| Crystal | Symmetry | Case | Method | Remark | Result |
|---|---|---|---|---|---|
| orthorhombic Sr<sub>4</sub>InGa<sub>5</sub>Si<sub>2</sub> | Imm2 | on the lattice of Ba4InGa5Si2 | HSE06 hybrid DFT | - | D(E) averaged from about 0.4 eV below to about 0.4 eV above E<sub>F</sub> 0.299 states/eV per atom |
| SrCaRh4Sn4 | Cmmm | - | r2SCAN meta-GGA | - | D(E) averaged from about 0.4 eV below to about 0.4 eV above E<sub>F</sub> 0.421 states/eV per atom; largest normal-mode wavenumber at the simulation cell's Brillouin-zone center 228.4 cm-1; mixing enthalpy with respect to I4/mmm SrRh<sub>2</sub>Sn<sub>2</sub> and I4/mmm CaRh<sub>2</sub>Sn<sub>2</sub> 1.961 meV/atom |
| InGaAlSbP4 | Pm | - | HSEsol | - | D(E) averaged from about 0.4 eV below to about 0.4 eV above E<sub>F</sub> 0.090 states/eV per atom |
| P4Se3O4 | Amm2 | - | r²SCAN+D3(BJ) | - | D(E) averaged from about 0.4 eV below to about 0.4 eV above E<sub>F</sub> 0.317 states/eV per atom |
| hexagonal AgZn<sub>5</sub> | P-62m | - | DFT (PBEsol) | - | D(E) averaged from about 0.4 eV below to about 0.4 eV above E<sub>F</sub> 0.184 states/eV per atom |
| NiPt2Co | P4/mmm | - | DFT (PBEsol) | - | D(E) averaged from about 0.4 eV below to about 0.4 eV above E<sub>F</sub> 1.323 states/eV per atom; DOS spin polarization near E<sub>F</sub> -53.59 %; largest normal-mode wavenumber at the simulation cell's Brillouin-zone center 257.7 cm-1; highest spin magnetic moment among all atomic sites 1.924 μ_B |
| orthorhombic Ti<sub>6</sub>Nb<sub>2</sub>VZn<sub>3</sub> | Cmmm | +2.4% biaxial strain in the (001) plane, other dimensions held | SOGGA11 | - | D(E) averaged from about 0.4 eV below to about 0.4 eV above E<sub>F</sub> 1.437 states/eV per atom; E<sub>strain</sub> 11.37 meV/atom; average in-plane stress (tensile positive) 4.964 GPa |
| MgRhN | P42/mmc | - | AM05 | - | D(E) averaged from about 0.4 eV below to about 0.4 eV above E<sub>F</sub> 0.362 states/eV per atom |
| hexagonal Zr<sub>5</sub>MoN<sub>6</sub> | P-6m2 | - | MS-PBEl | - | D(E) averaged from about 0.4 eV below to about 0.4 eV above E<sub>F</sub> 0.414 states/eV per atom |
| monoclinic Mg<sub>2</sub>LaYNi<sub>4</sub>Ga<sub>4</sub> | C2/m | - | DFT-LDA | - | D(E) averaged from about 0.4 eV below to about 0.4 eV above E<sub>F</sub> 0.609 states/eV per atom |
| orthorhombic Ti<sub>2</sub>WMoS<sub>2</sub>Se<sub>6</sub> | Pmm2 | +2% biaxial strain in the (010) plane, other dimensions held | v2-sregTM | - | D(E) averaged from about 0.4 eV below to about 0.4 eV above E<sub>F</sub> 0.560 states/eV per atom |
| Ru4NiPt3P4 | P-43m | - | WC | doubtful | D(E) averaged from about 0.4 eV below to about 0.4 eV above E<sub>F</sub> 0.519 states/eV per atom |